{"compound": "C1 Mn2", "space_group": "I4/m", "method": "r2SCAN meta-GGA", "formation energy [eV atom⁻¹]": 0.12}
{"compound": "B2 Mg3 O2(10-14) surface", "space_group": "R-3m", "method": "r2SCAN meta-GGA", "surface energy σ [J/m2]": 1.48}
{"compound": "Ge1 Mn1 O6 Te1", "space_group": "P312", "method": "r2SCAN+U", "density ρ [g/cm^3]": 5.71, "energy above the convex hull of competing phases [meV per atom]": 0}
{"compound": "C3 In1 K5 N6", "space_group": "P1", "method": "r2SCAN+rVV10", "EST(h⁺) [eV]": 0.75, "hole polaron level above the VBM [eV]": 1.79}
{"compound": "Sr8Sb5Br", "space_group": "I-4", "system": "(112) surface", "method": "r2SCAN+rVV10", "remark": "may be polar", "surface energy σ [J/m2]": 0.71}
{"compound": "Al1 B4 Cr1", "space_group": "P6/mmm", "method": "r2SCAN meta-GGA", "formation energy [eV atom⁻¹]": -0.16}
{"compound": "Pb5Hf4ZrO15", "space_group": "R3c", "method": "r2SCAN meta-GGA", "compression modulus [GPa]": 92}
{"compound": "Ge2 Li1 P1 S1 Zr2(0 0 1) surface", "space_group": "P4/nmm", "method": "the study of adsorption in HSE06 (starting from r2SCAN's structures)", "hydrogen adsorption energy calculated with the HSE06 hybrid functional [eV]": 1.14, "ΔE_ads(CO) at the HSE06 level [eV]": -0.38, "HSE06-calculated ΔE_H* − ΔE_CO* [eV]": 1.52}
{"compound": "LuBO3 (lutetium borate)", "space_group": "Pnma", "method": "r2SCAN meta-GGA", "G [GPa]": 65, "Young's modulus [GPa]": 169}
{"compound": "Ca1 Co1 O8 P2 Sr1", "space_group": "P-1", "method": "r2SCAN+U", "net spin moment [μB/atom]": 0.00}
{"compound": "B1 Cu1 Hg2 S4", "space_group": "I-4", "system": "interstitial hydrogen", "method": "r2SCAN, against HSE06's band edges", "defect formation energy of interstitial hydrogen in the +1 charge state for EF at the top of the valence band [eV]": 0.49}
{"compound": "Mn1 P1 Sc1", "space_group": "Pnma", "method": "r2SCAN meta-GGA", "compression modulus [GPa]": 116}
{"compound": "NaO2", "space_group": "Cmcm", "method": "r2SCAN meta-GGA", "net spin moment [μB/atom]": 0.00}
{"compound": "Y2CuScO6", "space_group": "P-1", "method": "HSE06 hybrid DFT", "theoretical smallest direct band-gap energy Eg,dir [eV]": 2.49}
{"compound": "I4 In4 Mg1 Sn2 Te5", "space_group": "P3m1", "method": "r2SCAN+rVV10", "theoretical smallest direct band-gap energy Eg,dir [eV]": 1.04}
{"compound": "LuNi4Ag", "space_group": "F-43m", "system": "(111) surface", "method": "RPBE", "ΔE_ads of undissociated NH3 at the RPBE level [eV]": -0.23}